r2SCAN meta-GGA run on antiferroelectric NaCN finished: static relative permittivity = 6.0 [expt.: NaCN (Fm-3m): static permittivity 7.55 (293 K, at 100 kHz)]
r2SCAN meta-GGA run on trigonal Ba3Ga3SbSi2O14 (P321) finished: static relative permittivity = 10.5
r2SCAN meta-GGA run on tetragonal NaTlBa2Te4 (I-42m) finished: static relative permittivity = 16.5
HSE06 hybrid DFT run on monoclinic Al2O2(O2) (C2/m) finished: static relative permittivity = 7.0
r2SCAN meta-GGA run on orthorhombic KBeScTe3 (Cmcm) finished: static relative permittivity = 14.2
r2SCAN meta-GGA run on otavite (CdCO3) (R-3c) finished: static relative permittivity = 9.8
r2SCAN meta-GGA run on monoclinic Ca2MgGaN3 (Cm) finished: static relative permittivity = 14.7
r2SCAN+rVV10 run on cinnabar (HgS) finished: static relative permittivity = 16.9 [expt.: static permittivity 20 (cinnabar, at 1 MHz)]
r2SCAN+rVV10 run on monoclinic ZrTi2S6 (C2/m) finished: static relative permittivity = 70.8
r2SCAN+rVV10 run on orthorhombic ordered Na0.2Li0.8I (Cmc2_1) finished: static relative permittivity = 4.7
r2SCAN meta-GGA run on GaPO4 (Imma) finished: static relative permittivity = 6.9 [expt.: GaPO4 (low-temperature form, point group 32, P3121): static permittivity 6.1 (single crystal, along a, 298 K, unclamped, at 1 kHz)]
r2SCAN+rVV10 run on LiVIrGa (F-43m) finished: static relative permittivity = 49.4
r2SCAN+D4 run on monoclinic La2O2(SO4) (C2/c) finished: static relative permittivity = 14.2
HSE06 hybrid DFT run on Rb2LiYF6 (Fm-3m) finished: static relative permittivity = 10.4
r2SCAN meta-GGA run on CsBr3 (R-3m) finished: static relative permittivity = 7.9
r2SCAN meta-GGA run on monoclinic LaBN2 (P2_1) finished: static relative permittivity = 22.0